Computed values

Task: estimate the SOGGA11 result for monoclinic Zr₄Zn₂In₅ (P2/m).
Answer: D(E) averaged from about 0.4 eV below to about 0.4 eV above E_F 0.502 states/eV per atom